{"formula": "2H-BaCoO3", "sg": "P63/mmc", "case": "neutral barium-site vacancy, 30-atom simulation cell", "xc": "PBEsol", "density of electronic states g(E) within roughly 0.4 eV on either side of the Fermi level [states/eV per atom]": 0.433, "spin polarisation of the electronic states near the Fermi level [%]": -64.77, "M_tot per cell [Bohr magnetons]": 8.001, "largest atomic spin magnetic moment [Bohr magnetons]": 0.946}